According to PBEsol, MnHgTe2 (space group P-4m2) (remark: not the ground state) has a net spin moment of 1.2 Bohr magnetons per atom. At the LDA level, MnRhNiSn (space group F-43m) (under biaxial strain of +3% in the (111) plane) shows a net spin moment of 1.0 Bohr magnetons per atom. Experimentally, unstrained MnRhNiSn (L2_1 Heusler, Fm-3m) has a saturation moment per atom of 1.01 μB. According to LAK, Ti3AlN4 (space group Pm-3m) (with the lattice vectors of Sc3AlN4) has a net spin moment of 0.0 Bohr magnetons per atom. According to LDA (VWN), ThFe2 (space group Fd-3m) (at a pressure of 9 GPa) has a net spin moment of 0.9 Bohr magnetons per atom. At the HSE06 level, a 2D slab of CrSBr (uniaxially strained in-plane by +2.4%, normal to a shortest lattice vector) shows a net spin moment of 1.0 Bohr magnetons per atom. According to r2SCAN, FeNi2TeO6 (space group R3) has a net spin moment of 0.4 Bohr magnetons per atom. At the PBEsol level, Y6CoBr10 (space group P-1) (-3% strain along [100], no Poisson relaxation) shows a net spin moment of 0.1 Bohr magnetons per atom. At the PBE level, Ni (space group Im-3m) shows a net spin moment of 0.6 Bohr magnetons per atom. Experiment gives Ni (bcc, Im-3m) a saturation moment per atom of 0.52 μB (film under 3.5 nm thick on GaAs(001)). At the PBEsol level, EuGe2 (space group P6/mmm) (+3% biaxial strain in the (0001) plane) shows a net spin moment of 2.3 Bohr magnetons per atom. According to AM05, Mn3NiN (space group P-4m2) has a net spin moment of 0.0 Bohr magnetons per atom. According to PBE, a 2D slab of MnSb2Se2Te2 has a net spin moment of 0.7 Bohr magnetons per atom. According to revTPSS, Cd5MnSe2Te4 (space group Cm) has a net spin moment of 0.4 Bohr magnetons per atom. At the PW91 level, SrLaCoO4 (space group Cmcm) shows a net spin moment of 0.2 Bohr magnetons per atom. According to PBE, Ag3CdNiSe4 (space group P-43m) (spins ferromagnetic) has a net spin moment of 0.1 Bohr magnetons per atom. At the PBE level, Na5NiSO2 (space group P4/mmm) (under biaxial strain of -1% in the (100) plane) shows a net spin moment of 0.1 Bohr magnetons per atom. At the PW91 level, Mn4N (space group Pm-3m) (remark: doubtful) shows a net spin moment of 0.3 Bohr magnetons per atom. Experimentally, it has a saturation moment per atom of 0.228 μB (fcc). At the PBE+U level, Gd3FeCo (space group C2/m) shows a net spin moment of 4.1 Bohr magnetons per atom. According to PBE, FeCoNi2B2 (space group Fmm2) (sheared by +0.75% between the [100] and [010] axes) has a net spin moment of 0.5 Bohr magnetons per atom. At the r2SCAN+rVV10 level, WVS2Te2 (space group P3m1) (+4.5% biaxial (0001) strain at constant perpendicular cell length) shows a net spin moment of 0.2 Bohr magnetons per atom. According to r2SCAN, NaFeW2O8 (space group P2/c) has a net spin moment of 0.0 Bohr magnetons per atom. At the PBE level, Fe5Co2PdNi2 (space group P4/mmm) (uniaxial strain ε = -0.75% along [001]) shows a net spin moment of 1.9 Bohr magnetons per atom. At the PBEsol level, Co (space group Im-3m) shows a net spin moment of 1.8 Bohr magnetons per atom. As measured, Co (Im-3m) has a saturation moment per atom of 1.41 μB (bcc). At the LDA+U level, K2MgCrF6 (space group I4/mmm) (at a pressure of 10 GPa) shows a net spin moment of 0.4 Bohr magnetons per atom. At the PBE level, Heusler Ni2MnSb (space group Fm-3m) shows a net spin moment of 1.0 Bohr magnetons per atom. When it is measured, the saturation moment per atom is 0.825 μB. According to PBEsol, Mn3Ge (space group Pm-3m) has a net spin moment of 1.2 Bohr magnetons per atom. Measurements on Mn3Ge (D0_22, I4/mmm) find a saturation moment per atom of 0.23 μB (298 K, composition Mn3.4Ge). At the PBE level, FeCo9 (space group Amm2) shows a net spin moment of 1.7 Bohr magnetons per atom. According to optB88-vdW, ordered FeS0.25Te0.75 (space group Pmm2) (under biaxial strain of -1% in the (100) plane) has a net spin moment of 0.6 Bohr magnetons per atom. At the PBEsol level, MnNbO4 (space group Cmmm) (at a pressure of 15 GPa) shows a net spin moment of 0.4 Bohr magnetons per atom. According to AM05, CuFePt2F12 (space group P-1) (-1.5% uniaxial strain along [100]) has a net spin moment of 0.3 Bohr magnetons per atom. According to r2SCAN, La2Mn3Ir3Ge4 (space group P2/m) (under biaxial strain of -1.5% in the (001) plane) has a net spin moment of 0.6 Bohr magnetons per atom. At the PBEsol level, ScMn2Sb2 (space group P-3m1) (+2.4% biaxial (0001) strain at constant perpendicular cell length) shows a net spin moment of 0.0 Bohr magnetons per atom. According to LDA, MnFe7 (space group P2/m) (+3% biaxial (001) strain at constant perpendicular cell length) has a net spin moment of 2.0 Bohr magnetons per atom.